Calculated properties

Formula; Case; Method; Remark; Segregation energy from its most stable site in bulk Ir (negative if bound) (most stable site) [eV]
Co at the Σ5 (210)[001] symmetric tilt grain boundary in fcc Ir; 1.21 solute atoms per nm²; r2SCAN; this method missed its lab check; -0.21